DFT results

Cu4Ni (space group I4/m) by EAM (force field) → cell volume per atom 12 Å³/atom
In4Al2P2SbAs3 (space group Pm) by r2SCAN → formation energy per atom -0.4 eV/atom
TaCaAs2 (space group R-3m, #166), La incorporated on the Ca sublattice (LaCa), 1 in 7 by PBEsol → ΔE_sub -0.4 eV
Ba3W2O9 (space group R-3c), Cs substituting for Ba, 1 in 6 by r2SCAN → calculated widest gap in the density of states around EF 3.054 eV, calculated electronic gap between occupied and empty levels 0.911 eV
Fe2Sr2LiN3 (space group C2/c, #15) by r2SCAN → mean density of states in a window of roughly ±0.4 eV centred on EF 0.048 states/eV per atom, largest local magnetic moment (spin contribution) 2.555 Bohr magnetons
Zr2HfCN2(110) slab (space group I4/mmm, #139), 6.9 Å film by PBEsol → mean density of states in a window of roughly ±0.2 eV centred on EF 0.222 states/eV per atom
NbTiBa2O6 (space group Fm-3m, #225), Cd incorporated on the Ti sublattice (CdTi), 1 in 4 by PET-OMat-S (machine-learned potential) → ΔE_sub 4.8 eV
Zr3TiMo4Ge4 (space group Pm) by PBEsol → mean density of states in a window of roughly ±0.4 eV centred on EF 0.506 states/eV per atom, energy of mixing ΔE_mix (reference states: ZrMoGe and TiMoGe, both in space group Pnma) 8.860 meV per atom